Computed values

DFT (r2SCAN) gives an In atom (bonded to 5 O at 2.00 to 2.23 Å) in amorphous ternary oxide containing indium and gallium in a mole ratio of 3 to 1 (sample 6, generated by quenching, no defect introduced) (remark: such values missed their lab check, which had only other elements; a learned potential made the glass) a C_Q(¹¹⁵In) of 241 MHz and an asymmetry parameter of the nuclear quadrupole interaction of 0.11.
HSE06 on r²SCAN geometries gives an In atom (bonded to 6 O; 3.73 Å from the defect) at an O vacancy holding two H (charge 0; as two H on metals; the missing O was bonded to 3 In; nearest metals In at 1.8 Å, In at 2.3 Å, In at 2.4 Å, In at 3.1 Å and In at 3.3 Å) in amorphous ternary oxide containing indium and zinc in a mole ratio of 5 to 1 (remark: such values missed their lab check, which had only other elements; a learned potential made the glass) a C_Q(¹¹⁵In) of 141 MHz.